Calculated properties

Formula; Space group; Case; Method; Result
tetragonal CoLa₂BaS₅; No. 140; -; r2SCAN meta-GGA; "rms displacement at 298 K (Ba, c) 0.109 Å; rms displacement at 298 K (Ba, perpendicular to c) 0.115 Å; rms displacement at 298 K (La, c) 0.092 Å; rms displacement at 298 K (La, perpendicular to c) 0.083 Å; rms displacement at 298 K (Co, c) 0.075 Å; rms displacement at 298 K (Co, perpendicular to c) 0.097 Å"
orthorhombic BiSrLi; No. 62; -; r²SCAN and r²SCAN+rVV10; "electronic permittivity 9.93; ionic permittivity 7.72; refractive index 3.15; birefringence 0.065; reflectance below the gap 0.269; electronic polarisability 15.3 Å³ per formula unit"
Rb2PaF7; C2/c; -; r2SCAN meta-GGA; "electronic permittivity 2.39; ionic permittivity 8.45; refractive index 1.55; birefringence 0.020; reflectance below the gap 0.046; electronic polarisability 12.5 Å³ per formula unit"
stannite GaZn₂CuSe₄; -; calculated at 600 K; r2SCAN meta-GGA; "lattice thermal conductivity within one 100 nm grain (a) 2.5 W/(m K); lattice thermal conductivity within one 100 nm grain (b) 2.5 W/(m K); lattice thermal conductivity within one 100 nm grain (c) 2.5 W/(m K)"
rhombohedral Pd₃Ca₂O₈; No. 166; -; r2SCAN meta-GGA; "rms displacement at 298 K (Ca, c) 0.080 Å; rms displacement at 298 K (Ca, perpendicular to c) 0.076 Å; rms displacement at 298 K (Pd, c) 0.070 Å; rms displacement at 298 K (Pd, perpendicular to c) 0.057 Å; rms displacement at 298 K (O, c) 0.083 Å; rms displacement at 298 K (O, perpendicular to c) 0.077 Å"
tetragonal SnIn₂Se; No. 122; calculated at 300 K; r²SCAN+rVV10; "lattice thermal conductivity 3.9 W/(m K); isotopically pure lattice thermal conductivity 3.9 W/(m K); lattice thermal conductivity in 100 nm grains 2.1 W/(m K); lattice thermal diffusivity 3.2 mm²/s; isochoric heat capacity 1.23 MJ/(m³ K); heat capacity weighted anharmonic linewidth percent of frequency 2.1"
trigonal silver dicyanamide (AgC₂N₃); No. 152; -; r²SCAN+rVV10; "highest phonon frequency 2388 cm-1; mean phonon frequency 589 cm-1; Debye temperature of the mean phonon frequency 1129 K; widest phonon gap 761 cm-1; zero point energy 109.5 meV/atom; isochoric specific heat at 298 K 0.578 J/(g K)"
GeBr2F10; P21/c; -; HSE06 hybrid DFT; "electronic permittivity 2.36; refractive index 1.54; birefringence 0.150; reflectance below the gap 0.045; electronic polarisability 13.7 Å³ per formula unit"